Calculated properties

compound	space group	functional	h⁺ polaron eff. mass [m_0]
SrSF	Cmce	r2SCAN meta-GGA	2.6
MgZnTe2	Cm	r²SCAN+rVV10 and r²SCAN	1.0
ZrSnO4	I-4m2	r2SCAN meta-GGA	14
WMoTe3Se	P-6m2	r²SCAN+rVV10 and r²SCAN	0.78